When CrVO4-type AlPO4 is calculated with RPA@r2SCAN, the formation energy is -2.8 eV/atom. Experiment gives AlPO4 (hexagonal, P3121) a formation enthalpy of -1734 kJ/mol (298.15 K).
We ran HSE on MgAgZn2Se4 (No. 40) (remark: doubtful: it includes the strain energy of another functional's geometry) and found that its formation energy is -0.7 eV/atom.